First-principles data

| formula | symmetry | theory | computed energy difference ΔEg between the smallest direct and fundamental band gaps in TASK [eV] |
|---|---|---|---|
| monoclinic MoCu2O5 | C2/m | TASK | 0.08 |